MgGeN2 (No. 122) by PET-OMat-S (machine-learned potential) => formation energy per atom -0.6 eV/atom
titanium ruthenium silicide (TiRu5Si4) (No. 123) by BEEF-vdW => formation energy per atom -0.7 eV/atom
Ba2F2ClBr (No. 99) by HSE06 => computed Eg 6.4 eV
In-Al-Bi compound In3AlBi4 (No. 215) by r2SCAN (remark: metallic, and in good metals electrons carry most of the heat; the lattice part leaves out scattering by electrons, so may be too high) => lowest zone-center optical phonon frequency (negative if imaginary) 23.61 1/cm, direction-averaged lattice contribution to the thermal conductivity at 300 K 7.070 W/mK, mean κ_lat of the monoisotopic crystal at T = 300 K 7.073 W/mK
SrMgC2O6 (R-3), +1% biaxial strain in the (0001) plane by r2SCAN => static dielectric constant κ 9
Mg-La compound MgLa2 (No. 63), +0.5% isotropic strain within the (001) plane by PBEsol => average volume per atom 32 Å³ per atom
RbCoF6 (R-3m) by HSE06 => magnetic moment 0.2 μ_B/atom
GaIn4As3Sb2 (No. 160), +1.5% (11-20) biaxial strain, out-of-plane dimension fixed by PET-OMAD-S (machine-learned potential) => strain energy 4.617 meV per atom, mean biaxial stress (tension positive) 1.626 GPa
ZnAu2SiSe2S2 (No. 5) by HSE06 (remark: doubtful: it relaxed to a cell whose proportions differ from the given one's by over 8%; without LO-TO splitting) => highest-frequency Γ mode without LO–TO splitting 521 1/cm
yttrium copper silicide (YCuSi) (No. 129) by HSE06 => bulk elastic modulus 96 GPa
Y-Cu-Al compound Y2CuAl3 (No. 8) by HSE06 (remark: without LO-TO splitting) => highest-frequency Γ mode without LO–TO splitting 352 1/cm
B2 RuTi (No. 221), strained +6.75% in shear between [001] and [110] by vdW-DF2 => lowest zone-center optical phonon frequency (negative if imaginary) 182.9 1/cm